DFT results

r²SCAN+rVV10 gives the reaction [C4H9S]* + HfCp(OMe)3 → OMe* + [C4H9S]Hf(C5H5)(OMe)2 (HfCp(OMe)3 = (cyclopentadienyl)trimethoxohafnium) at a full inhibitor layer of butanethiol (bound by BuSH + OH* → C4H9S* + H2O; 3.3 per nm²) on amorphous HfO2 surface bearing 6.7 OH groups per nm² (cell footprint 1.19 nm²) (remark: not checked against measurements; one patch of a glass that a learned potential made) an E(separated products) − E(separated reactants) of 0.04 eV.

rev-vdW-DF2//r²SCAN+rVV10 gives the reaction [C4H9S]* + Ru(acac)2(CO)2 → [C4H9S]Ru(acac)2(CO)* + CO (Ru(acac)2(CO)2 = bis(acetylacetonato)dicarbonylruthenium) at a full inhibitor layer of butanethiol (bound by BuSH → C4H9S* + ½ H2; 5.6 per nm²), less one molecule per cell, on TiN (100), bare (cell footprint 1.78 nm²) (remark: not checked against measurements; the reference layer relaxed to a lower form) an E(separated products) − E(separated reactants) of 3.54 eV.

rev-vdW-DF2//r²SCAN+rVV10 gives the reaction [C6H6N]* + ZrCl4 → Cl* + [C6H6N]ZrCl3* at a full inhibitor layer of aniline (bound by aniline → C6H6N* + ½ H2; 2.7 per nm²) on clean tungsten (110) surface (cell footprint 1.48 nm²) (remark: not checked against measurements) a ΔE, separated reactants → adsorbed products of -1.05 eV.

rev-vdW-DF2//r²SCAN+rVV10 predicts that the reaction AlH3(NMe3) → AlH3* + NMe3 (AlH3(NMe3) = trihydrido(trimethylamine)aluminium) at a full inhibitor layer of (dimethylamino)trimethylsilane (bound by SiMe3(NMe2) + H* → SiC3H9* + C2H7N; 0.7 per nm²) on methylated amorphous SiO2 (a model of SiOCH), with 2.8 Si-CH3 and 1.4 OH per nm² (1.45 nm² cell) (remark: not checked against measurements; one patch of a glass that a learned potential made; the slab may have a lower form) has a ΔE, separated reactants → adsorbed products of 0.22 eV and an E(separated products) − E(separated reactants) of 0.57 eV.